Calculated properties

compound & theory & remark & segregation energy referenced to the identical defect in bulk NiSi (negative values favor segregation) [eV] \\
\hline
diffusion of the pair of substitutional Sn and a vacancy on Ni sites along the (110) twin boundary in MnP-type NiSi & DFT-PBEsol & not checked against measurements; the defect's lowest form includes an antisite, and might come apart & -1.08 \\